formula; symmetry; theory; remark; CBM effective mass [m₀]
YInGaAlSb4; #6; HSE06; -; 0.11
LiAgPb2Br6; R3; r2SCAN; -; 1.10
Ca3SeC3; #187; rev-vdW-DF2; doubtful; 1.28
SrCdSn2O6; #146; vdW-DF2; -; 0.22
CdPb4Te5; #139; HSEsol; -; 0.16
RbY2TlTe4; #187; HSE06; -; 0.53
Ba2AgO2F; #166; PBEsol+D3; -; 0.85
CaSnSeO6; #149; r2SCAN; -; 0.48
TiAsPS6; #146; r²SCAN+D3(BJ); -; 2.30
SnSi11; #115; GFN1-xTB (tight binding); doubtful: the gap is so narrow that the bands may be inverted; 0.36
AlSnSe3; #162; PBEsol+D3(BJ); doubtful: the gap is so narrow that the bands may be inverted; 0.33
Cs2PtF2Br2; #25; HSE06; -; 1.15
ordered AlP0.2Sb0.8; #160; PBEsol; doubtful: the gap is so narrow that the bands may be inverted; 0.13
RbNaPtH2; #160; LDA; -; 0.52
SnZnSe2; #186; optB88-vdW; -; 0.27
KLi2Ag2NBr2; R-3m; PBEsol; -; 0.22
Rb2ZrClBr5; #107; PBEsol; doubtful; 1.37
RbAlBr5Cl; P1; r²SCAN+D3(BJ)-ATM; doubtful; 1.69
K2Na2SiCN4; #8; PBEsol; -; 0.61
Al3GaTeSe2S; #6; rev-vdW-DF2; doubtful; 0.41
HfPtTi2S8; #156; r²SCAN+rVV10; -; 0.91
Cu2TaNbO6; #12; r²SCAN+D3(BJ); doubtful; 2.71
BaSb2O6; #12; LDA; -; 0.42
GaAlBP3; #156; rSCAN; -; 0.37
Au2AlGaSSe3; #1; PBEsol; -; 0.27
Ba2Ag2AsP; #187; r2SCAN; -; 0.50
Cd2Zn6S5Se3; P3m1; AM05; -; 0.13
BiSbO4; #36; TASK; -; 2.07
Cs2NaNbSe4; I-42m; HISS; -; 0.76
Mo3S3SeTe2; #8; r2SCAN; -; 0.76
MgHgSiGeAs4; #82; PBEsol; doubtful: the gap is so narrow that the bands may be inverted; 0.03
Ba2MgTeO6; Fm-3m; PBEsol; -; 0.34